Calculated properties

DD-r2SCAN run on 4H-SiC (P63mc), C on Si's site next to a vacancy of Si, in its lowest form at each charge (remark: the spin is unsure; not checked against measurements) finished: lowest principal value of the elastic dipole tensor for q = -1, E_F = E_VBM (positive = expansive) = -13.8 eV, middle eigenvalue of the elastic dipole tensor, charge state -1, E_F at the valence band maximum (positive for lattice expansion) = -12.1 eV, largest principal value of the elastic dipole tensor in charge state -1 with the Fermi level at the VBM (positive for lattice expansion) = -4.0 eV